{"formula": "WMoSi4", "sg": "Cmmm", "case": "(100) surface, 11.4 Å film", "xc": "optB88-vdW", "workfunction [eV]": 4.47}
{"formula": "GaAlS3", "sg": "P-1", "xc": "HSE06+D3(BJ)", "calculated largest Eg near the Fermi energy [eV]": 2.517, "calculated gap between the highest occupied and lowest unoccupied levels [eV]": 2.517}